Calculated properties

compound & space group & system & functional & remark & result \\
\hline
BiCoK3MgO6 & C2, #5 & - & DFT (r2SCAN) & - & Γ-point frequency of the computational cell's topmost phonon branch 525.1 cm⁻¹; maximum atom-resolved spin moment 2.671 μB; K3Mg2BiO6–K3Co2BiO6 mixing energy (C2/m endmembers as reference) -7.827 meV per atom \\
BiC2O6Sb & R3m, #160 & - & optPBE-vdW & - & Γ-point frequency of the computational cell's topmost phonon branch 1423 cm⁻¹ \\
Pb2SSe & C2/m, #12 & - & hybrid DFT (HSE06) & - & Γ-point frequency of the computational cell's topmost phonon branch 203.4 cm⁻¹ \\
Ge3Si5 & Cm, #8 & - & DFT (PBEsol) & - & Γ-point frequency of the computational cell's topmost phonon branch 474.8 cm⁻¹; ΔH_mix from the P63/mmc end members Si and Ge 12.50 meV per atom \\
BaCaO6ScTa & F-43m, #216 & - & r²SCAN+D3(BJ)-ATM & - & Γ-point frequency of the computational cell's topmost phonon branch 868.0 cm⁻¹ \\
Hf3MoGa2 & P2/m & - & SevenNet-0 (machine-learned potential) & doubtful: it relaxed to a cell whose proportions differ from the given one's by over 8% & Γ-point frequency of the computational cell's topmost phonon branch 149.7 cm⁻¹ \\
Ca2O6PbW & C2/m, #12 & - & DFT-LDA & - & Γ-point frequency of the computational cell's topmost phonon branch 798.8 cm⁻¹ \\
PbCu2O3 & P2/m & - & SevenNet-0 (machine-learned potential) & - & Γ-point frequency of the computational cell's topmost phonon branch 508.9 cm⁻¹ \\
indium monoarsenide (InAs) & Cmc21, #36 & - & GFN1-xTB (tight binding) & - & Γ-point frequency of the computational cell's topmost phonon branch 232.2 cm⁻¹ \\
Ge3SiTe4Ti4 & I-42m, #121 & - & DFT (PBEsol) & - & Γ-point frequency of the computational cell's topmost phonon branch 308.5 cm⁻¹; TiGeTe–TiSiTe mixing energy (P4/nmm endmembers as reference) 6.987 meV per atom \\
Br4MgV & P2/m, #10 & - & PET-OMat-S+D3(BJ) (machine-learned potential) & - & Γ-point frequency of the computational cell's topmost phonon branch 282.0 cm⁻¹ \\
zinc-blende magnesium monosulfide & - & - & DFT (PBEsol) & - & Γ-point frequency of the computational cell's topmost phonon branch 339.5 cm⁻¹ \\
Ag3AuIn2Y2 & P-4m2, #115 & - & PET-MAD-S 1.6 (machine-learned potential) & - & Γ-point frequency of the computational cell's topmost phonon branch 167.1 cm⁻¹; YAg2In–YAu2In mixing energy (Fm-3m endmembers as reference) -6.206 meV per atom \\
N5PRb2 & Fmmm, #69 & - & DFT (r2SCAN) & - & Γ-point frequency of the computational cell's topmost phonon branch 2083 cm⁻¹; RbN3–RbP3 mixing energy (I4/mcm endmembers as reference) 85.84 meV per atom \\
KSe2Y & C2/m, #12 & - & DFT (r2SCAN) & - & Γ-point frequency of the computational cell's topmost phonon branch 221.1 cm⁻¹ \\
SSeSr4Te2 & Cmmm, #65 & - & hybrid DFT (HSE06) & - & Γ-point frequency of the computational cell's topmost phonon branch 174.7 cm⁻¹; Sr4SeTe3–Sr4SeS3 mixing energy (Cmmm endmembers as reference) 57.36 meV per atom \\
molybdenum triselenide (MoSe3) & Im-3, #204 & - & PET-OMAD-S (machine-learned potential) & - & Γ-point frequency of the computational cell's topmost phonon branch 255.3 cm⁻¹ \\
As4HfRh4Ti3 & P-43m, #215 & - & hybrid DFT (HSE06) & - & Γ-point frequency of the computational cell's topmost phonon branch 286.8 cm⁻¹; TiRhAs–HfRhAs mixing energy (F-43m endmembers as reference) 8.164 meV per atom \\
F4FeLi & Cmmm, #65 & -0.8% [100] uniaxial strain & MACE-MPA-0 (machine-learned potential) & doubtful: it relaxed to a cell whose proportions differ from the given one's by over 8% & Γ-point frequency of the computational cell's topmost phonon branch 489.3 cm⁻¹; ΔE vs. the undeformed cell 0.388 meV per atom; applied uniaxial stress (σ > 0 for tension) -1.302 GPa \\
F2SSr2 & I4/mmm, #139 & - & DFT (r2SCAN) & - & Γ-point frequency of the computational cell's topmost phonon branch 335.3 cm⁻¹ \\
AgMg5 & P-62m, #189 & - & MACE-MPA-0 (machine-learned potential) & - & Γ-point frequency of the computational cell's topmost phonon branch 250.4 cm⁻¹ \\
La2Cr4SiGe3C2 & I4mm & - & DFT (PBEsol) & doubtful: the cells may be in different spin or electronic states, so their differences needn't come from the stated change & Γ-point frequency of the computational cell's topmost phonon branch 640.7 cm⁻¹ \\
BaO6Sr2W & C2/m, #12 & - & DFT (PBEsol) & - & Γ-point frequency of the computational cell's topmost phonon branch 778.0 cm⁻¹ \\
AlGa4N3PSb & Cm, #8 & - & DFT (PBEsol) & - & Γ-point frequency of the computational cell's topmost phonon branch 610.7 cm⁻¹ \\